First-principles data

According to LAK on r2SCAN geometries, a Zn atom (bonded to 4 O; 3.52 Å from the defect) at interstitial H (charge -1; as H on metal; nearest metals In at 1.9 Å, In at 2.1 Å, Ga at 3.1 Å, Ga at 3.1 Å and Zn at 3.4 Å) in amorphous InGaZnO$_{4}$ with a low mass density of 5.24 g cm⁻³ (remark: such values missed their lab check; a learned potential made the glass; usually not the lowest form at this charge) has a C_Q (e²qQ/h) of ⁶⁷Zn of 21.5 MHz.